orthorhombic chromium monoboride was studied in PBEsol+DMFT, where its computed band gap equals 0.00 eV. Measurements on it find a band gap of 0 eV (orthorhombic, Bf type, metallic, no gap).
lanthanum tantalate (Cmc2_1, no. 36) was studied in r2SCAN, where its ΔH_f equals -3.56 eV per atom.
Within LDA, CdZn5Se3S3 (R3) (2 + 2 superlattice) is found to have an average electron effective mass of 0.12 m_e.
Within MN12-SX, LiCaCl3 (R3c, no. 161) is found to have a computed band gap of 6.65 eV.